First-principles data

Compound & Symmetry & Case & Theory & Remark & Result \\
\hline
ZnPbSSe & P-6m2, No. 187 & - & DFT-LDA & doubtful & density of states within about 0.2 eV of the Fermi level 0.269 states/eV per atom \\
GeSi3C6 & R3m & at 1 GPa & rev-vdW-DF2 & doubtful & density of states within about 0.2 eV of the Fermi level 0.174 states/eV per atom \\
simple cubic bismuth & Pm-3m, No. 221 & - & WC & - & density of states within about 0.2 eV of the Fermi level 0.536 states/eV per atom; mean Fermi velocity 17.13 10⁵ m/s \\
NiAs-type SnCu & P6_3/mmc, No. 194 & - & DFT (PBEsol) & - & density of states within about 0.2 eV of the Fermi level 0.309 states/eV per atom; mean Fermi velocity 11.85 10⁵ m/s \\
AlFeMnAs & P2_1, No. 4 & - & DFT-LDA & - & density of states within about 0.2 eV of the Fermi level 0.829 states/eV per atom; spin polarisation near the Fermi level -31.43 %; largest spin moment on one atom 1.821 μB \\
TiCrSb2 & P-3m1 & - & r2SCAN meta-GGA & doubtful & density of states within about 0.2 eV of the Fermi level 0.366 states/eV per atom; mean Fermi velocity 2.806 10⁵ m/s; spin polarisation near the Fermi level -20.37 %; largest spin moment on one atom 2.692 μB \\
copper antimony diselenide & R3m, No. 160 & - & SCAN & - & density of states within about 0.2 eV of the Fermi level 0.458 states/eV per atom; mean Fermi velocity 4.128 10⁵ m/s \\
Ta2Se5 & Cmmm, No. 65 & pressurized to 2 GPa & DFT-LDA & doubtful: the average over energy may be far from the value at the Fermi level itself, and can even change the other way & density of states within about 0.2 eV of the Fermi level 0.590 states/eV per atom \\
PdNi3Si4 & Pm & +1.5% biaxial strain in the (001) plane & DFT (PBEsol) & - & density of states within about 0.2 eV of the Fermi level 0.256 states/eV per atom; energy relative to the unstrained cell 5.005 meV/atom; mean in-plane stress, positive in tension 4.191 GPa \\
Sn2CuNi & P-3m1, No. 164 & at the lattice parameters of AuCuSn2 & DFT (PBE) & - & density of states within about 0.2 eV of the Fermi level 0.524 states/eV per atom; mean Fermi velocity 7.047 10⁵ m/s \\
Sn2Pd3Ni3 & Pmm2, No. 25 & at the lattice parameters of Ni3Cu3Sn2 & DFT (PBEsol) & - & density of states within about 0.2 eV of the Fermi level 0.473 states/eV per atom \\
GaAuSeTe & P3m1, No. 156 & - & DFT (PBE) & - & density of states within about 0.2 eV of the Fermi level 0.204 states/eV per atom; mean Fermi velocity 2.915 10⁵ m/s \\